Computed values

Formula	Symmetry	System	Theory	Remark	Result
tetragonal Zn$_3$Pd$_2$Ti	P4mm	point defect $\mathrm{Al_{Zn}}$ (next to 5 Pd, 1 Ti and 8 Zn), 1 out of 12	HSE06	doubtful	net spin moment of the cell 5.225 μB
trigonal Al$_4$InBAs$_6$	P3m1	point defect $\mathrm{Sn_{In}}$, 1 out of 4	r²SCAN	-	substitution energy 1.1 eV
NiCuO$_2$	-	thin (100)-oriented layer, ~7 Å thick, indexed on the ordered crystal's axes, outermost Cu replaced by Ag	BEEF-vdW	-	density of states within about 0.2 eV of the Fermi level 0.567 states/eV per atom; spin polarisation near the Fermi level -50.24 %; largest spin moment on one atom 0.493 μB
scheelite-type MoCaO$_4$	-	(001) face, thickness t = 11.3 Å	rev-vdW-DF2	doubtful: it includes the strain energy of another functional's geometry	surface energy 0.6 J/m2
orthorhombic PtPu$_2$	Pnma	(001) face, thickness t = 4.6 Å	PBEsol	-	work function 2.7 eV
TiTaB3	Cmcm	(001) surface, 6.1 Å film	HSE03	doubtful: it includes the strain energy of another functional's geometry	surface energy 4.0 J/m2
Fe8Zn	I4/mmm	(100) surface, 8.4 Å film	PET-OMat-S (machine-learned potential)	-	surface energy 2.6 J/m2
orthorhombic ordered Cd$_{0.4}$Hg$_{0.6}$Te	Imm2	-	r²SCAN	doubtful: the gap is so narrow that the bands may be crossed or inverted	calculated smallest direct gap 0.127 eV
orthorhombic Ga$_4$Pt$_5$Ba$_2$	Fmmm	point defect $\mathrm{Zn_{Ga}}$, 1 out of 12	HSE06	-	density of states within about 0.4 eV of the Fermi level 0.301 states/eV per atom
tetragonal GaPt$_2$SrGe	P4/nmm	(100) face, thickness t = 8.6 Å	r²SCAN	-	mean distance to the nearest neighbour 2.635 Å; distance between the film's outermost nuclei 6.807 Å; shortest distance between two atoms 2.455 Å
triclinic ordered Zn$_{0.625}$Cd$_{0.375}$Te	P1	-	evGW0@r2SCAN	-	calculated band gap 2.1 eV
triclinic BaAs$_2$Te$_2$Se$_6$	P-1	(110) face, thickness t = 4.3 Å	HSEsol	-	calculated band gap 1.8 eV